Simulation summary

Calculations on the neutral complex [Ru(CH₂N₅)₂(H₂O)₄] in water (octahedral, singlet, ligand bound by 2 ring N; ligand, in any protonation state: 5-aminotetrazolate) with ωB97M-V/SMD//B3LYP-D4 with 12 explicit outer waters yield a summed IAO partial charge of the outer waters of 0.00 e. With ωB97M-V/SMD//B3LYP-D4 with 12 explicit outer waters, we obtain for aqueous [Mn(C2H7NO)2(H2O)2]²⁺ (octahedral, sextet, ligand bound by 2 alcohol OH and 2 amine N, protonated at coordinated alcohol O ×2; ligand, in any protonation state: ethanolamine) a summed IAO partial charge of the outer waters of 0.42 e. Calculations on [AsO(C₂H₃O₂)(OH)]⁻(aq) (trigonal pyramidal, singlet, ligand bound by 1 carboxyl O; ligand, in any protonation state: acetate) with ωB97M-V/SMD//B3LYP-D4 with 12 explicit outer waters yield a summed IAO partial charge of the outer waters of -0.37 e. Calculations on aqueous [Au(SO4)(OH)]²⁻ (linear, singlet, ligand bound by 1 sulfuryl O; ligand, in any protonation state: sulfate) with ωB97M-V/SMD//B3LYP-D4 with 12 explicit outer waters yield a summed IAO partial charge of the outer waters of -0.52 e. With ωB97M-V/SMD//B3LYP-D4 with 12 explicit outer waters, we obtain for [La(C₆H₄O₂)₂(H₂O)₅]⁻(aq) (capped square antiprismatic, singlet, ligand bound by 4 phenolic O; ligand, in any protonation state: catecholate) a summed IAO partial charge of the outer waters of -0.38 e. With ωB97M-V/SMD//B3LYP-D4 with 12 explicit outer waters, we obtain for the [Ce(CH₃O₃S)(H₂O)₈]²⁺ complex in water (tricapped trigonal prismatic, doublet, ligand bound by 1 sulfuryl O; ligand, in any protonation state: methanesulfonate) a summed IAO partial charge of the outer waters of 0.50 e. Calculations on the [Ir(C₃H₄N₂)(OH)(H₂O)₄]²⁺ complex in water (octahedral, singlet, ligand bound by 1 ring N, protonated at ring N; ligand, in any protonation state: pyrazole) with ωB97M-V/SMD//B3LYP-D4 with 12 explicit outer waters (remark: a structure keeps a stray imaginary mode) yield a summed IAO partial charge of the outer waters of 0.50 e. Calculations on the aqueous [Cd(C₂H₇O₇P₂)(H₂O)₄]⁺ ion (octahedral, singlet, ligand bound by 1 alcohol OH and 1 phosphoryl O, protonated at coordinated alcohol O and phosphoryl O ×3; ligand, in any protonation state: 1-hydroxyethane-1,1-diphosphonate) with ωB97M-V/SMD//B3LYP-D4 with 12 explicit outer waters yield a summed IAO partial charge of the outer waters of 0.47 e. Calculations on aqueous [Ge(C3H2O4)2(OH)2]²⁻ (octahedral, singlet, ligand bound by 4 carboxyl O; ligand, in any protonation state: malonate) with ωB97M-V/SMD//B3LYP-D4 with 12 explicit outer waters yield a summed IAO partial charge of the outer waters of -0.53 e. With ωB97M-V/SMD//B3LYP-D4 with 12 explicit outer waters, we obtain for the neutral complex [Fe(C₂H₄NO₂)₃] in water (octahedral, sextet, ligand bound by 3 amine N and 3 carboxyl O; ligand, in any protonation state: glycinate) a summed IAO partial charge of the outer waters of -0.19 e. With ωB97M-V/SMD//B3LYP-D4 with 12 explicit outer waters, we obtain for the aqueous [Ca(NH₂OH)(OH)(H₂O)₆]⁺ ion (dodecahedral, singlet, ligand bound by 1 amine N, protonated at O on N; ligand, in any protonation state: hydroxylamine) a summed IAO partial charge of the outer waters of 0.19 e. Calculations on [Ni(C₁₀H₁₂N₂O₈)(OH)]3- (solvent: water) (octahedral, triplet, ligand bound by 2 amine N and 3 carboxyl O; ligand, in any protonation state: ethylenediaminetetraacetate) with ωB97M-V/SMD//B3LYP-D4 with 12 explicit outer waters yield a summed IAO partial charge of the outer waters of -0.96 e. Calculations on the [GeOF(OH)]²⁻ dianion in the aqueous phase (trigonal-pyramidal shape, multiplicity 1) with ωB97M-V/SMD//B3LYP-D4 with 12 explicit outer waters yield a summed IAO partial charge of the outer waters of -0.74 e. Calculations on the [MoO₃(HPO₄)]²⁻ dianion in the aqueous phase (tetrahedral, singlet, ligand bound by 1 phosphoryl O, protonated at phosphoryl O; ligand, in any protonation state: phosphate) with ωB97M-V/SMD//B3LYP-D4 with 12 explicit outer waters yield a summed IAO partial charge of the outer waters of -0.45 e. With ωB97M-V/SMD//B3LYP-D4 with 12 explicit outer waters, we obtain for aqueous [Mo(C2H4O7P2)(H2O)4]⁻ (octahedral, quartet, ligand bound by 2 phosphoryl O, protonated at alcohol O; ligand, in any protonation state: 1-hydroxyethane-1,1-diphosphonate) a summed IAO partial charge of the outer waters of -0.16 e. Calculations on aqueous [Au(C5H7O2)(OH)(H2O)2]⁺ (square planar, singlet, ligand bound by 1 C; ligand, in any protonation state: acetylacetonate) with ωB97M-V/SMD//B3LYP-D4 with 12 explicit outer waters yield a summed IAO partial charge of the outer waters of 0.29 e.